Computed values

formula	system	theory	remark	BE(Hf 4f7/2) relative to E_vac of the surface prior to adsorption (single-line experimental calibration) [eV]
hydroxylated monoclinic HfO2(001), with 7.6 bridging OH per nm²	surface Hf atom (bonded to 6 O, and to N of the adsorbate; 1.0 Å below the adsorbate-free surface's top heavy atom) beside reacted ZrCp(NMe2)3 (turned into C11H24N3Zr (with H from the slab, on Hf and O)), coverage 0.95 per nm²	r²SCAN ΔSCF on r²SCAN+rVV10 geometries	its lab check passed, but had no case like this; its calibration, in a metal, may not carry over; other products may be lower; less sure for a transition metal in a compound	21.53